GaAl2Sb3 (11-20) (P3m1, no. 156) (8.8 Å film) was studied in PBE+D3, where its electron affinity equals 3.99 eV.
Within PBE+D3(BJ), a sheet of BiSbS3 (P21/m) (3 layers) is found to have an electron affinity of 5.18 eV.
Within DFT (LDA), ZnSiO3 (100) (C2/m, no. 12) (17.8 Å film) is found to have an electron affinity of 5.16 eV.
A 2D sheet of WMoTe4 (Cm, no. 8) (1 layer) was studied in DFT-r2SCAN, where its electron affinity equals 3.77 eV.